Simulation summary

| compound | symmetry | system | functional | remark | density of states within about 0.2 eV of the Fermi level [states/eV per atom] |
|---|---|---|---|---|---|
| ordered Sn0.5Ge0.25Si0.25 | Pmm2 | uniaxially strained by -1% along [001] | LDA | doubtful | 0.080 |